Task: estimate the PBE result for In$_2$BAs$_3$ (space group I$\bar{4}$m2) (remark: doubtful).
Answer: near-Fermi-level density of states (DOS, window half-width ≈ 0.2 eV) 0.062 states/eV per atom